Calculated properties

formula; symmetry; case; functional; remark; result
gas-phase dissociation MoO2Et → MoO2 + C2H5; -; -; r²SCAN-D4//ωB97X-D3(BJ); not checked against measurements; 0 K bond dissociation energy 3.00 eV
gas-phase reaction MoF6 + N2H4 → Mo(NH2NH)F5 + HF; -; -; transition-state theory with Eckart tunneling on PBE0-D3(BJ)//ωB97X-D3(BJ); the same calculation in ωB97M-V missed its lab check on rates; "common logarithm of the high-pressure limiting rate coefficient in cm³ molecule⁻¹ s⁻¹ at 100 °C -17.7; common logarithm of the high-pressure limiting rate coefficient in cm³ molecule⁻¹ s⁻¹ at 200 °C -16.9; common logarithm of the high-pressure limiting rate coefficient in cm³ molecule⁻¹ s⁻¹ at 300 °C -16.3; common logarithm of the high-pressure limiting rate coefficient in cm³ molecule⁻¹ s⁻¹ at 400 °C -15.9"
isolated system of one neutral phosphorus atom and one neutral scandium atom; -; lowest-energy spin-unrestricted solution found; scalar-relativistic MP2; unlike r2SCAN's; "net number of unpaired electrons at 0.7 Å 4; net number of unpaired electrons at 1.2 Å 0.00; net number of unpaired electrons at 1.6 Å 2"
OH-terminated a-WO3 (4.1 OH/nm²) as a model for tungsten native oxide; -; reaction RuCpEt(CO)2 → Ru(C5H5)(CO)2* + Et* (RuCpEt(CO)2 = dicarbonyl(cyclopentadienyl)(ethyl)ruthenium), A = 1.46 nm², P = 10 Pa; transition-state theory on rev-vdW-DF2//r²SCAN+rVV10; "this method missed its lab check on sticking probabilities; from a constrained structure, not a true saddle; one patch of a glass that a learned potential made; with estimated vibrations"; common logarithm of the forward reaction rate coefficient (per second, from the adsorbed state) at 250 °C 5.6
t-phase ZrO2 (space group P42/nmc) with 12.5 cation% Al and 6.25 cation% W; -; unstressed, disorder represented by a single Zr26Al4W2O64 quasirandom cell; r²SCAN+rVV10; the tetragonal cell is distorted, and is tetragonal only on average; "effective coordination number of Al 4.5; mean bond length at Al sites 1.848 Å; effective coordination number of Zr 6.4; mean bond length at Zr sites 2.137 Å; effective coordination number of W 5.3; mean bond length at W sites 1.898 Å"
loss of one H atom from adsorbed SiHF3 to the Ir(211) surface, leaving SiF3* and H*; -; -; rev-vdW-DF2; "this method missed its lab check; it probably has a faster way to split; DFT didn't follow the whole path"; "activation energy from the adsorbed reactant 0.64 eV; transition-state energy relative to the gas-phase reactant 0.38 eV"
monoclinic hafnium dioxide; -; defect pair of H in an interstitial position and N in an interstitial position, charge +1, spin 1/2, about C1 symmetry, nucleus: Hf with 7 O at 2.03 to 2.30 Å and 1 N at 2.86 Å, 2.86 Å from the atom with the most spin; r²SCAN on HSE06 geometries; this charge is never the stable one; N↑ − N↓ in the atom's Voronoi cell 0.005 electrons
amorphous InGaZnO_x (In/Ga/Zn molar ratio 2/2/1); -; "O atom (bonded to 4 In; 2.73 Å from the defect) at interstitial H (charge -1; as a hydroxyl; nearest metals Ga at 2.6 Å, In at 2.6 Å, Ga at 2.6 Å, In at 2.7 Å and Ga at 3.1 Å)"; LAK on r²SCAN geometries; "such values missed their lab check; a learned potential made the glass; it may ionize in a larger cell; metals trap two of the electrons, and in HSE06 such forms are almost never as stable as charge +1"; ¹⁷O QCC (C_Q) -2.13 MHz
hydroxylated α-Al2O3(0001) surface with 15.3 bridging OH groups per nm²; -; band of the symmetric C-H stretch of CH3 bonded to N (2 modes per cell) at the reacting site after the step O-H* + SiMe2(NMe2)2 → O-SiMe2(NMe2)* + HNMe2, slab model with a cell area of 1.4 nm²; PBEsol; "such values missed their lab check in r2SCAN+rVV10; the product may have lower forms"; harmonic freq. (intensity-weighted avg.) 2867 1/cm
RuO4* → RuO3* + O* on Ru(0001) already carrying 11.8 × 10¹⁴ H adatoms/cm²; -; periodic surface cell of 1.02 square nanometres; harmonic transition-state theory on r²SCAN+rVV10//rev-vdW-DF2; "the same calculation in rev-vdW-DF2 missed its lab check on clean surfaces' barriers; may be too fast, as any rise to the separated fragments isn't counted"; log10 γ (reaction probability per gas-phase collision with the surface, no blocking by the layer, 300 °C) 0.0
production of PF3⁻ plus Co(PF3) by dissociative attachment of a free electron to vapor-phase Co(PF3)2; -; -; r²SCAN-D4//ωB97X-D3(BJ); "not checked against measurements; the double hybrid and the other functionals disagree"; thermochemical threshold at 0 K 1.85 eV
bare Si(100) slab with p(2×2) dimer buckling; -; "Cl atom (bonded to Si of the surface; one of 2 alike) of reacted MoOCl4 (split into Cl2MoO (on Si) and 2 × Cl (on Si)), adsorption density 0.85 nm⁻²"; PBEsol ΔSCF on r²SCAN+rVV10 geometries; "not checked against measurements; other products may be lower"; ΔEB(Cl 2p3/2) relative to Mo-bonded Cl in MoOCl4 gas -1.85 eV
non-crystalline InGaZnO4; -; "O atom (neighbours Zn at 2.00 Å (which has 4 O), In at 2.10 Å (5 O), Ga at 2.16 Å (5 O), In at 2.19 Å (5 O); 2.13 Å from the defect) at an O vacancy holding one H (charge +1; as H on metal; the missing O was bonded to 1 In, 2 Ga and 1 Zn; nearest metals Ga at 1.8 Å, Zn at 2.1 Å, In at 2.3 Å, Ga at 2.3 Å and Ga at 3.4 Å)"; r2SCAN; "not checked against measurements; a learned potential made the glass; without the cell's charged background, about 0.2 eV higher per unit of positive charge; with the core hole its sign may differ"; "initial-state O 1s core-level binding energy shift relative to the O average in the defect-free film 0.86 eV; initial-state oxygen 1s core-electron binding energy minus that of the same atom without the defect 1.08 eV"
glassy SiO2; -; reaction Si-O + NH3 → Si-NH2 + H-O of one molecule with one Si-O bond, one typical bond, r = 1.63 Å, θ(Si–O–Si) = 125°, nearest neighbors of attacked Si: 4 O, of leaving O: 2 Si; r²SCAN+rVV10; "a learned potential made the glass; rough, as the saddle's unstable mode wasn't resolved"; ZPE(TS) − ZPE(free gas) − ZPE(empty glass) 0.06 eV
aqueous conversion of [Cr(HPO4)(H2O)5]⁺ (octahedral, quartet, ligand bound by 1 phosphoryl O, protonated at phosphoryl O) to [Cr(HPO4)(H2O)4]⁺ (octahedral, quartet, ligand bound by 2 phosphoryl O, protonated at phosphoryl O); -; "balanced by liquid water; ligand, in any protonation state: phosphate"; r²SCAN-D4/SMD//B3LYP-D4 with no outer waters; not checked against measurements; standard free energy change ΔG° at 25 °C 7.2 kJ mol⁻¹
N dangling bond (backed by three Ga) with added H near the interface of SiO2 on GaN(1-100); -; located in GaN, interface 1 at a distance of 1.0 Å; r2SCAN; "one site in one model; a lower structure may be missing; not checked against measurements"; "binding energy (positive if bound) relative to interstitial H 5.7 Å into the GaN (Fermi level at the VBM of GaN) 2.51 eV; binding energy (positive if bound) relative to interstitial H 5.7 Å into the GaN (Fermi level at mid-gap of GaN) 3.40 eV; binding energy (positive if bound) relative to interstitial H 5.7 Å into the GaN (Fermi level at the CBM of GaN) 3.01 eV"
Hf(N(CH3)2)2(NH2) adsorbed on Hf/N-terminated HfN(100); -; -; optB88-vdW//rev-vdW-DF2; "the same calculation in rev-vdW-DF2 missed its lab check; the program warned about an electronic state"; formation energy w.r.t. Hf(s) + CH4(g) + NH3(g) + H2(g) -0.59 eV
(221) symmetric tilt boundary with tilt axis [1-10] in C11b MoSi2; -; -; r2SCAN; -; "minimum Mo–Mo separation 2.96 Å; shortest Mo–Si interatomic distance 2.39 Å; minimum Si–Si separation 2.36 Å"
O–Si bond scission in adsorbed SiO on Mo(110) with an O precoverage of 10.7 × 10^14 cm⁻²; -; periodic surface cell of 1.12 square nanometres; r²SCAN+rVV10//rev-vdW-DF2; "the same calculation in rev-vdW-DF2 missed its lab check on clean surfaces' barriers; the layer has a lower arrangement that the search missed; the saddle has no imaginary mode on a rigid slab; the layer rearranges into a higher form than its reference, and a lower one may exist; any barrier to entering the layer is left out"; transition-state energy relative to the gas-phase reactant -2.43 eV
[Au(H2O)4]³⁺(aq); -; square planar, S = 0; ωB97M-V/SMD//B3LYP-D4 with no outer waters; -; "orbital energy of the HOMO -14.018 eV; E(LUMO) (may correspond to a diffuse state) -3.319 eV; implicit solvation energy -2178.4 kJ mol⁻¹; dipole moment about the center of mass 3.90 D"
CoSi(100) slab with one Ta atom substituted at the Co site 3.0 Å below its Co/Si-terminated surface; -; -; rev-vdW-DF2; "this method missed its lab check on pure metals; the clean slab may be magnetic"; Ta-for-Co substitutional energy E_subst (reference states: pure solid Ta, pure ferromagnetic solid Co) 2.06 eV
gas-phase ion-pair formation e⁻ + MeNHNH2 → CH3NNH2⁺ + H⁻ + e⁻; -; parent molecule: methylhydrazine; r²SCAN-D4//ωB97X-D3(BJ); not checked against measurements; thermochemical threshold at 0 K 9.51 eV
ZrO2 in the polar orthorhombic Pca2₁ phase with La on 6.25% of the cation sublattice, layered by filling adjacent cation planes ⊥ b in turn, and charge-compensating vacancies on 1.56% of O sites; -; stress-free conditions, Zr30La2O63 computational cell, 32 formula units reversing polarization by the lowest-barrier unconstrained path located; PBEsol; not checked against measurements; ΔEsw (switching barrier) 29.4 meV per formula unit
gaseous Ge(SH)⁺; -; singlet, cation of: (sulfanyl)germanium; ωB97X-D3(BJ); -; Ge–S separation 2.132 Å
amorphous InGaZnO_x (In/Ga/Zn molar ratio 1/3/2); -; "In atom (bonded to 5 O; to 6 O without the defect; 2.69 Å from the defect) at an O vacancy (charge 0; the missing O was bonded to 1 In, 1 Ga and 2 Zn; nearest metals Ga at 1.5 Å, Zn at 1.5 Å, Zn at 2.3 Å, In at 2.7 Å and Ga at 3.4 Å)"; r2SCAN; "not checked against measurements; a learned potential made the glass; with the core hole its sign may differ"; "initial-state In 1s core-level binding energy shift relative to the In average in the defect-free film 0.20 eV; initial-state indium 1s core-electron binding energy minus that of the same atom without the defect 0.06 eV"
otherwise H-terminated Si(110); -; "reaction SiHCl3(g) → SiHCl2* + Cl* (dissociative adsorption; SiHCl2 goes to the Ge atom and Cl to the Si atom) at two bonded surface atoms (bare Si and bare Ge), 1.25 nm² simulation cell"; rev-vdW-DF2//r²SCAN+rVV10; r2SCAN+rVV10 missed its lab check on barriers; "activation energy with respect to the adsorbed reactant 0.32 eV; energy of the transition state above the separated reactants -0.04 eV; activation energy for the back reaction 1.84 eV; overall reaction barrier, maximum energy rise from any state to a subsequent state 0.32 eV"
excess oxygen atom in a-Ta4N5; -; in one cell, at the highest saddle of the easiest endless path, with nearby atoms Ta 1.99, Ta 2.04, Ta 2.18, Ta 2.34 Å away, without zero-point energy; r2SCAN; "not checked against measurements; a lower path may have been missed; for H in metallic glasses such barriers are mostly above the measured ones; a learned potential made the glass"; per-atom permeation barrier with respect to gaseous triplet O2 -0.67 eV
boron nitride (BN); #216; defect pair of a B vacancy defect and H in an interstitial position, charge -2, atom: B with 4 N at 1.48 to 1.61 Å, 2.5 Å from the defect; PBEsol ΔSCF on r²SCAN geometries; such values missed their lab check, which had only other elements; ΔEB(B 1s) relative to the perfect crystal -1.70 eV
a single Ru adatom on Cu(111) with Si in a quarter of its top layer; -; -; transition-state theory on RPBE with r²SCAN+rVV10's prefactor; "not checked against measurements; a lower site may have been missed; functionals disagree on its spin; the added element's arrangement is assumed; the prefactor is assumed, and may be tenfold off"; "exchange rate per path with a surface atom at 25 °C 0.086 s⁻¹; exchange rate per path with a surface atom at 100 °C 49 s⁻¹; exchange rate per path with a surface atom at 250 °C 67000 s⁻¹; exchange rate per path with a surface atom at 400 °C 3.7e+06 s⁻¹"
isolated system of one neutral cadmium atom and one neutral rhenium atom; -; lowest-energy electronic solution found, vs. two non-interacting atoms; scalar-relativistic CCSD(T); not checked against measurements; "interaction potential at an internuclear distance of 0.4 Å 8022.8 eV; interaction potential at an internuclear distance of 1 Å 271.2 eV"
(0001) face of beta-Si3N4 carrying 6.0 NH2 sites and 6.0 NH sites per nm²; -; band of the N-H stretch of weakly hydrogen-bonded NH bonded to two Si (one mode per cell) at the reacting site before the step N-HfCl3* + NH3 → N-HfCl2(NH2)* + HCl (earlier: HfCl4 binds at N-H and loses Cl as HCl), slab model with a cell area of 1.5 nm²; r²SCAN+rVV10; -; "mean length of the bonds involved in the stretch 1.023 Å; bond-projected interatomic force constant in Cartesian coordinates 37.6 eV/Å²; d(H···N) 2.26 Å"
Mg,Ta-codoped polar orthorhombic HfO2 (Pca2₁) with 6.25% Mg and 12.5% Ta on the cation sites; -; stress-free, one Hf26Ta4Mg2O64 SQS, monodomain, 1 = long axis, 3 = polarization direction with fluorite as the nonpolar reference; PBEsol; not checked against measurements; "piezoelectric constant e33 -1.39 C/m2; piezoelectric constant e31 -1.95 C/m2; piezoelectric constant e32 -1.49 C/m2; piezoelectric constant e15 -0.26 C/m2; piezoelectric constant e24 0.65 C/m2"